Computed values

At the r2SCAN+rVV10 level, Aurivillius-phase BaBi2Ta2O9 in No. 139 shows a volumetric mass density of 9.31 g/cm^3, an E_hull (compound itself excluded from the hull) of 11 meV atom⁻¹ and an E_coh of 6.17 eV atom⁻¹.